Calculated properties

Formula  Symmetry  Method  Remark  Enthalpy of mixing ΔH_mix from the P-62m end members HfCuGa and TiCuGa [meV atom⁻¹]
Hf2TiCu3Ga3  Amm2  OFR2  doubtful: it includes the strain energy of another functional's geometry  2.777